At the HSE06-D3(BJ)//r2SCAN+rVV10 level, the reaction O-H* + O-GaMe2* → (O)2GaMe* + CH4 (later ligand exchange; following O-H* + GaMe3 → O-GaMe2* + CH4; the grafted Ga is bonded to two O of the surface) on hydroxylated m-HfO2(001) with 7.6 bridging OH per nm² (lateral cell size 1.06 nm²) (remark: not checked against measurements; may be largely strain) shows a reaction energy (to the separated products) of 0.39 eV, a reaction energy (to the adsorbed products, before desorption) of 0.10 eV and a desorption energy of the gaseous product of 0.29 eV.

According to collision-limit rate theory on ωB97M-V//ωB97X-D3(BJ), the protonolysis reaction CuI(g) + H2O2(g) → Cu(OOH)(g) + HI(g) (remark: this method missed its lab check on rates; no saddle was found, and the real rate may be far lower) has a log10 of an upper bound on the rate constant in cm³ molecule⁻¹ s⁻¹ (100 °C, high-pressure limit) of -31.1, a log10 of an upper bound on the rate constant in cm³ molecule⁻¹ s⁻¹ (200 °C, high-pressure limit) of -26.4, a log10 of an upper bound on the rate constant in cm³ molecule⁻¹ s⁻¹ (300 °C, high-pressure limit) of -23.3 and a log10 of an upper bound on the rate constant in cm³ molecule⁻¹ s⁻¹ (400 °C, high-pressure limit) of -21.1.

According to rev-vdW-DF2, interstitial H beneath the Si-terminated C49-TiSi2(021) surface (axes a < c < b, 1.2 H atoms/nm², most stable site 2.37 to 4.73 Å deep) (remark: the real surface would probably be partly covered by its own adatoms) has a vibrational frequency of H in the fixed host (lowest of three modes) of 693 cm⁻¹, a vibrational frequency of H in the fixed host (middle of three modes) of 1006 cm⁻¹ and a vibrational frequency of H in the fixed host (highest of three modes) of 1238 cm⁻¹.

At the r2SCAN ΔSCF level, an N atom (bonded to 3 Ti at 1.93 to 2.00 Å and 1 Hf at 2.08 Å; 2.3 Å from the defect's centre; 0.7 Å outside the electrode's outer plane that the polarization points towards) at interstitial F (1.6 Å into the electrode from the electrode's outer plane that the polarization points towards) in a stack of TiN(111)–orthorhombic Hf0.5Zr0.5O2–TiN(111) sandwich structure with its oxygen content raised by 5.6 atoms/nm² (remark: atoms' shifts narrowly missed their lab check; one small model of the interface; the oxide has a head-to-head domain wall; includes a wider rearrangement of the stack; atoms move off their sites; the defect has rebonded away from its first site) shows a core-level N 1s binding energy (from the Fermi level, calibrated to one measured line) of 396.01 eV and a core-level N 1s binding-energy shift (relative to the mean line inside the electrode without the defect) of -0.96 eV.